DFT results

crystal; symmetry; theory; remark; B/G ratio; longitudinal elastic wave velocity (v_l) [km/s]; shear-wave speed c_s [km/s]; mean sound speed [km/s]; θ_D [K]; minimum lattice thermal conductivity [W m⁻¹ K⁻¹]
trigonal IrPt2Te6; P-31m, #162; r²SCAN+rVV10; metallic, and in good metals electrons carry most of the heat; 1.58; 3.35; 1.96; 2.18; 222; 0.48